Calculated properties

Compound  Symmetry  System  Method  Remark  Result
C5H9NO6S  P-1  -  DFT-LDA  doubtful  directional harmonic mean hole mass ⟨1/mh*⟩⁻¹ 6.826 m_e
La3N6Ni2  I4/mmm  at 6 GPa  r2SCAN meta-GGA  -  a-axis length 3.770 angstrom; cell parameter along the c axis 19.93 angstrom; ρ_calc 7.249 g cm⁻³; mean NN distance 2.042 angstrom; shortest La nearest-neighbour distance 2.417 angstrom; longest center-to-vertex distance in the La coordination polyhedron 2.684 angstrom
Mg3Hg3S2Te4  P3m1  -  sX-LDA  -  theoretical bandgap energy 0.00 eV
Cu3MnSe2Te2  Cmm2  -  HSE06 hybrid DFT  -  net magnetic moment μ 0.26 μB/atom
Cu3Ni2Pd4Sn3  P3m1  at 6 GPa  rVV10  -  average DOS within approximately ±0.4 eV of the Fermi level 0.462 states/eV per atom
MnNiZr6  I4/mmm  -  r2SCAN meta-GGA  -  ρ_calc 7.001 g cm⁻³; mean NN distance 2.859 angstrom; a-axis length 4.561 angstrom; cell parameter along the c axis 15.07 angstrom; mean Mn-site bond distance (CN = 8) 2.770 angstrom
AlCTi2 MAX phase  P63/mmc  -2% uniaxial strain along [0001]  r2SCAN meta-GGA  -  average DOS within approximately ±0.2 eV of the Fermi level 0.318 states/eV per atom; E(ε) − E(0) 4.869 meV per atom; longitudinal stress in uniaxial tension (+) or compression (−) -5.679 GPa
Al11InO17  P63/mmc  +2% biaxial strain in the (10-10) plane  r2SCAN+rVV10  -  average volume per atom 10.9 Å^3/atom